DFT results

| formula | space group | case | functional | remark | result |
|---|---|---|---|---|---|
| SbAs3Te6 | Cm | (010) slab | r²SCAN+D4 | perhaps lowered by a distortion | surface energy 0.36 J/m² |
| DyAgHg | P63/mmc | - | DFT (r2SCAN) | 4f moments left out | net magnetic moment 0.00 μB per atom |
| Pr3In2Sn3 | Cmcm | - | DFT (r2SCAN) | - | density 7.42 g/cm³; energy above competing phases -27 meV/atom; states at Fermi level 0.30 per eV per atom |
| Hg3HfSe2Cl6 | P21/c | - | hybrid DFT (HSE06) | - | calculated band gap 3.98 eV |
| LiNdO2 | P21/c | - | DFT (r2SCAN) | 4f levels left out | calculated band gap 4.07 eV |
| MgHg2CdTe4 | I-42m | (102) surface | DFT (r2SCAN) | - | surface energy 0.23 J/m² |
| Zn5In2S8 | P2 | - | DFT (r2SCAN) | - | shear modulus 28 GPa; Young's modulus 72 GPa |
| Hf2NS | P63/mmc | - | Meep, on r²SCAN | - | wire grid's extinction ratio at 365 nm 23.9 dB; wire grid's transmittance at 365 nm 66 % |
| CuZr2S4 | Fd-3m | - | DFT (r2SCAN) | - | net magnetic moment 0.00 μB per atom |
| SrNdGaO4 | I4mm | - | DFT (r2SCAN) | 4f levels left out | calculated band gap 4.03 eV |
| Sr2Ga | Pnma | - | DFT-PBEsol | - | bulk modulus 23 GPa |
| Be4Te3Se | P-4m2 | - | DFT (r2SCAN) | - | lattice thermal conductivity in its best direction at 300 K by the Boltzmann equation in r2SCAN 44.35 W/(m K); rise in the lattice thermal conductivity in r2SCAN at 300 K with one isotope of each element 37.98 % |
| La2Ni2Ag | Cmmm | (151) slab, NSP calculation | DFT (r2SCAN) | - | work function 2.78 eV |
| NaB6 | Pm-3m | wavelength: 1240, thickness: 10 | DFT (r2SCAN) | - | least plasma energy over polarisations 4.98 eV; ratio of the second-greatest to the greatest of the three principal plasma energies 1; width of the clear window above the lowest plasmon 1.38 eV; reflectance at 1240 nm 93 %; plasmonic quality −ε1/ε2 at 1240 nm 5.63; lightness L* 68 |
| Y3C | Immm | - | optB86b-vdW | - | volume 24.9 Å³ per atom |
| tetragonal SrMoO4 | - | - | r²SCAN, on the structure from HSE06 | - | electronic permittivity in r2SCAN 3.39 |